Q: What does r2SCAN give for hexagonal Zn₃Cu₂Zr (P6/mmm)?
A: The elastic shear modulus is 72 GPa and the E-modulus is 183 GPa.

Task: estimate the r2SCAN result for CaZn(CO3)2 (R-3).
Answer: elastic shear modulus 42 GPa and E-modulus 111 GPa